Computed values

TASK on r²SCAN+rVV10 geometries run on TiN/o-Hf0.5Zr0.5O2/TiN stack in short circuit ((001)-oriented Pca2_1 film, Ti-terminated (111) electrodes), 8 cation planes thick, ordered alloy, rock-salt TiN strained to fit the film, abrupt single-domain model, polarization counted from cubic fluorite, with 1 O added for each outermost cation at its top interface (remark: not checked against measurements; a band edge is near the Fermi level in r2SCAN+rVV10, so carriers may spill into the film; electrons in the film probably pin an interface's barrier; such voltages were far off in lab checks, mostly with the wrong sign) finished: built-in voltage V_bi (top minus bottom electron barrier, D = 0) = 0.38 V
r²SCAN+rVV10 run on zero-bias MIM junction of FE Hf0.5Zr0.5O2(001) (Pca2_1) with W(110) on both sides, abrupt single-domain model, ordered alloy of 8 cation layers, bcc W coherently strained to the film, cubic fluorite as the polarization reference, 1/2 ML of F added at the top interface (1 ML = one per outermost cation) (remark: not checked against measurements; such voltages were far off in lab checks, mostly with the wrong sign) finished: built-in voltage V_bi (top minus bottom electron barrier, D = 0) = -0.04 V
LDA on r²SCAN+rVV10 geometries run on hexagonal wurtzite Al0.67Sc0.33N(0001) slab between the Ti-terminated (111) surfaces of two TiN electrodes shorted together, 8 cation planes thick, ordered alloy with zigzag chains of the rarer cation, rock-salt TiN strained to fit the film, single domain, with Si in place of all the outermost cations at its top interface (remark: not checked against measurements; the electrode is strained by up to 5.6%; an interface reacted; carriers spilled into the film in r2SCAN+rVV10, so barriers and fields reflect a pinned band edge, not the interface; such voltages were far off in lab checks, mostly with the wrong sign) finished: built-in voltage V_bi (top minus bottom electron barrier, D = 0) = -0.43 V
RPBE on r²SCAN+rVV10 geometries run on zero-bias MIM junction of FE Hf0.5Zr0.5O2(001) (Pca2_1) with Mo(110) on both sides, 8 cation planes thick, ordered alloy, bcc Mo strained to the oxide's in-plane lattice, abrupt single-domain model, P relative to fluorite (cubic), top Mo electrode with its interface plane replaced by Ru (remark: not checked against measurements; an electrode reconstructed; such voltages were far off in lab checks, mostly with the wrong sign) finished: built-in voltage V_bi (top minus bottom electron barrier, D = 0) = 0.56 V
r²SCAN+rVV10 run on Pt(111)/w-Al0.67Sc0.33N(0001)/Pt(111) capacitor in short circuit, 8 cation planes thick, ordered alloy with zigzag chains of the rarer cation, fcc Pt strained to fit the film, abrupt single-domain model, with Hf in place of all the outermost cations at its top interface (remark: not checked against measurements; such voltages were far off in lab checks, mostly with the wrong sign) finished: built-in voltage V_bi (top minus bottom electron barrier, D = 0) = 0.00 V